With PBE, we obtain for CdF2 in P42/mnm (+2.4% biaxial strain in the (001) plane) an electron effective mass of 0.43 electron masses. When unstrained CdF2 (Fm-3m) is measured, the electron mass is 0.4 m_e. With LDA, we obtain for AgH2AlCO5 in Imma, No. 74 an electron effective mass of 0.56 electron masses. Calculations on Sn2Ge3SiN8 in Cm, No. 8 (+2.4% axial strain in the [001] direction) with PBEsol yield an electron effective mass of 0.17 electron masses. With PBEsol, we obtain for SnSi2O6 in C2, No. 5 an electron effective mass of 0.57 electron masses. Calculations on ordered Ge0.25Si0.75O2 in P3, No. 143 with PBEsol yield an electron effective mass of 0.63 electron masses. Calculations on ScAlB2N4 in Pm, No. 6 with PBE (remark: doubtful) yield an electron effective mass of 1.78 electron masses. With TPSS, we obtain for ordered GaP0.2As0.8 in R3m, No. 160 an electron effective mass of 0.05 electron masses. Calculations on a 2D slab of molybdenum(IV) selenide (in-plane uniaxial ε = +2.4%, ⊥ shortest lattice translation, other dimensions kept constant) with LDA yield an electron effective mass of 0.51 electron masses.